PET-OMat-S (machine-learned potential) predicts that WMo2Si6 (C222) has a volume of 13.6 Å³/atom.